{"formula": "LaCoGe2", "sg": "Cmcm", "xc": "r²SCAN", "theoretical energy gap [eV]": 0.00}